Simulation summary

| Formula | System | Theory | Remark | Principal ¹¹⁹Sn hyperfine coupling constant of smallest magnitude [MHz] | Principal ¹¹⁹Sn hyperfine coupling constant of intermediate magnitude [MHz] | A(¹¹⁹Sn) principal value (largest in magnitude) [MHz] |
|---|---|---|---|---|---|---|
| tetragonal rutile tin dioxide | aluminum–fluorine complex (Al_Sn–F_O), charge +1, spin 1/2, about Cs symmetry, nucleus: Sn with 6 O at 2.02 to 2.24 Å, 2.24 Å from the atom with the most spin | HSE06 | the isotropic part lacks core polarization | 78.7 | 81.0 | 93.8 |